Computed values

| crystal | space group | theory | remark | result | measured |
|---|---|---|---|---|---|
| NaMn₅Ir₄As | P4/nmm | DFT (r2SCAN) | - | elongation of the equilibrium shape 1; share of the equilibrium shape on its main form of face 81 %; mean surface energy of the equilibrium shape 0.61 J/m² | - |
| TmCu4Cd | F-43m | DFT (r2SCAN) | - | elongation of the equilibrium shape 1; flatness of the equilibrium shape 1; share of the equilibrium shape on its main form of face 46 %; mean surface energy of the equilibrium shape 1.61 J/m²; formation energy of a 5 nm particle -0.096 eV per atom; sphericity of the equilibrium shape 0.99 | - |
| PrTaO₄ | P2₁/c | DFT (r2SCAN) | - | elongation of the equilibrium shape 1.16; flatness of the equilibrium shape 1.07; share of the equilibrium shape on its main form of face 38 %; mean surface energy of the equilibrium shape 1.06 J/m²; formation energy of a 5 nm particle -3.341 eV per atom; sphericity of the equilibrium shape 0.90 | - |
| 3R-AgNiO2 | R-3m | DFT (r2SCAN) | - | elongation of the equilibrium shape 1.89; flatness of the equilibrium shape 1; share of the equilibrium shape on its main form of face 85 %; mean surface energy of the equilibrium shape 0.77 J/m²; formation energy of a 5 nm particle -0.723 eV per atom; sphericity of the equilibrium shape 0.80 | - |
| K₂OsF₆ | P3̄m1 | DFT (r2SCAN) | - | elongation of the equilibrium shape 1; flatness of the equilibrium shape 1.19; share of the equilibrium shape on its main form of face 45 %; mean surface energy of the equilibrium shape 0.23 J/m²; formation energy of a 5 nm particle -2.491 eV per atom; sphericity of the equilibrium shape 0.92 | - |
| Li₂Ti₄N₅ | C2/m | DFT (r2SCAN) | - | elongation of the equilibrium shape 1.23; flatness of the equilibrium shape 1.05; share of the equilibrium shape on its main form of face 51 %; mean surface energy of the equilibrium shape 1.27 J/m²; formation energy of a 5 nm particle -1.394 eV per atom; sphericity of the equilibrium shape 0.85 | - |
| alpha-AgVO₃ | - | r2SCAN+rVV10 | with most of the surface rearranged | elongation of the equilibrium shape 1.25; flatness of the equilibrium shape 1.13; share of the equilibrium shape on its main form of face 26 %; mean surface energy of the equilibrium shape 0.59 J/m²; formation energy of a 5 nm particle -1.794 eV per atom; sphericity of the equilibrium shape 0.92 | - |
| rhombohedral AlF₃ | - | DFT (r2SCAN) | - | elongation of the equilibrium shape 1.02; flatness of the equilibrium shape 1; share of the equilibrium shape on its main form of face 28 %; mean surface energy of the equilibrium shape 1.11 J/m²; formation energy of a 5 nm particle -3.777 eV per atom; sphericity of the equilibrium shape 0.96 | - |
| GaTiV₂N₂ | P3m1 | DFT (r2SCAN) | - | elongation of the equilibrium shape 1.35; flatness of the equilibrium shape 1; share of the equilibrium shape on its main form of face 29 %; mean surface energy of the equilibrium shape 1.73 J/m²; formation energy of a 5 nm particle -0.924 eV per atom; sphericity of the equilibrium shape 0.93 | - |
| triclinic CaSi₂O₅ | - | DFT (r2SCAN) | - | elongation of the equilibrium shape 1.06; flatness of the equilibrium shape 1.1; share of the equilibrium shape on its main form of face 22 %; mean surface energy of the equilibrium shape 1.14 J/m²; formation energy of a 5 nm particle -3.022 eV per atom; sphericity of the equilibrium shape 0.91 | - |
| Ba₇Zn₂In₄Sn₆Br₂ | R3̄m | r2SCAN+rVV10 | - | elongation of the equilibrium shape 1; flatness of the equilibrium shape 4.72; share of the equilibrium shape on its main form of face 73 %; mean surface energy of the equilibrium shape 0.29 J/m²; formation energy of a 5 nm particle -0.813 eV per atom; sphericity of the equilibrium shape 0.62 | - |
| Hf₅ZrN₃ | C2/m | DFT (r2SCAN) | - | elongation of the equilibrium shape 1.04; flatness of the equilibrium shape 1.01; mean surface energy of the equilibrium shape 2.17 J/m²; formation energy of a 5 nm particle -1.083 eV per atom; sphericity of the equilibrium shape 0.93 | - |
| NbVO₅ | Pnma | DFT (r2SCAN) | - | elongation of the equilibrium shape 1.22; flatness of the equilibrium shape 1.07; share of the equilibrium shape on its main form of face 60 %; mean surface energy of the equilibrium shape 0.53 J/m²; formation energy of a 5 nm particle -2.638 eV per atom; sphericity of the equilibrium shape 0.82 | - |
| Li₈InO₆ | R3̄ | DFT (r2SCAN) | - | elongation of the equilibrium shape 1; flatness of the equilibrium shape 1.22; share of the equilibrium shape on its main form of face 52 %; mean surface energy of the equilibrium shape 0.69 J/m²; formation energy of a 5 nm particle -1.802 eV per atom; sphericity of the equilibrium shape 0.90 | - |
| L10 NiCu | - | DFT (r2SCAN) | - | elongation of the equilibrium shape 1; flatness of the equilibrium shape 1.01; mean surface energy of the equilibrium shape 1.91 J/m²; formation energy of a 5 nm particle 0.248 eV per atom; sphericity of the equilibrium shape 0.93 | - |
| GeNb₆O₁₆ | P1̄ | DFT (r2SCAN) | - | elongation of the equilibrium shape 1.02; flatness of the equilibrium shape 2.09; share of the equilibrium shape on its main form of face 50 %; mean surface energy of the equilibrium shape 0.58 J/m²; formation energy of a 5 nm particle -2.681 eV per atom; sphericity of the equilibrium shape 0.81 | - |
| TlSc₈Se₃S₉ | Cm | DFT (r2SCAN) | - | elongation of the equilibrium shape 1; flatness of the equilibrium shape 5.02; share of the equilibrium shape on its main form of face 71 %; mean surface energy of the equilibrium shape 0.24 J/m²; formation energy of a 5 nm particle -1.947 eV per atom; sphericity of the equilibrium shape 0.61 | - |
| CaWO4 | Pbcn | DFT (r2SCAN) | - | elongation of the equilibrium shape 1.04; flatness of the equilibrium shape 1.13; share of the equilibrium shape on its main form of face 49 %; mean surface energy of the equilibrium shape 0.61 J/m²; formation energy of a 5 nm particle -2.780 eV per atom; sphericity of the equilibrium shape 0.89 | - |
| La₃CuO₆ | P2/m | r2SCAN+U | - | elongation of the equilibrium shape 1.01; flatness of the equilibrium shape 1.26; share of the equilibrium shape on its main form of face 54 %; mean surface energy of the equilibrium shape 0.90 J/m²; formation energy of a 5 nm particle -2.912 eV per atom; sphericity of the equilibrium shape 0.88 | - |
| Cs2RbBi2Ta3O12 | P21/m | r2SCAN+rVV10 | - | elongation of the equilibrium shape 1.37; flatness of the equilibrium shape 3.56; share of the equilibrium shape on its main form of face 68 %; mean surface energy of the equilibrium shape 0.30 J/m²; formation energy of a 5 nm particle -2.373 eV per atom | - |
| Sr4PdCd3 | P4/mmm | r2SCAN+rVV10 | - | elongation of the equilibrium shape 1.07; flatness of the equilibrium shape 1; mean surface energy of the equilibrium shape 0.70 J/m²; formation energy of a 5 nm particle -0.197 eV per atom; sphericity of the equilibrium shape 0.95 | - |
| cubic CaF₂ | - | r2SCAN+rVV10 | - | elongation of the equilibrium shape 1; flatness of the equilibrium shape 1; mean surface energy of the equilibrium shape 0.60 J/m²; formation energy of a 5 nm particle -4.219 eV per atom; sphericity of the equilibrium shape 0.85 | surface energy 0.45 J/m² (298 K) |
| ordered Hf₀.₅Zr₀.₅C | P4/mmm | DFT (r2SCAN) | - | elongation of the equilibrium shape 1.01; flatness of the equilibrium shape 1; mean surface energy of the equilibrium shape 1.79 J/m²; formation energy of a 5 nm particle -0.832 eV per atom; sphericity of the equilibrium shape 0.81 | - |
| Co₉Ge₄B₂ | I4̄2m | DFT (r2SCAN) | - | elongation of the equilibrium shape 1.05; flatness of the equilibrium shape 1; share of the equilibrium shape on its main form of face 33 %; mean surface energy of the equilibrium shape 1.76 J/m²; formation energy of a 5 nm particle 0.043 eV per atom; sphericity of the equilibrium shape 0.94 | - |